formula; system; method; remark; occupied Kohn-Sham level of H relative to the CBM, charge state -1 [eV]
H_i in a-Ga-Zn-O (Ga:Zn = 1:5); mean over 12 sites with 2 Zn around the site; hybrid DFT (HSE06); "a learned potential made the glass; probably too shallow; leaves out levels buried in the valence band"; -2.06